Simulation summary

| Compound | Space group | Theory | Result |
|---|---|---|---|
| Ta2AlC | R3m | r²SCAN | Ta 5d PDOS at E_F (states/eV/Ta atom) 0.52; Al 3p PDOS at E_F (states/eV/Al atom) 0.080; C 2p PDOS at E_F (states/eV/C atom) 0.069 |
| Mg4RhGa | I4/mcm | r²SCAN | electric field gradient V_zz at Ga -6.53 ×10²¹ V/m²; η_Q(Ga) 0.00; magnitude of C_Q(Ga) 27.0 MHz; max. NQR freq. (Ga) 13.5 MHz |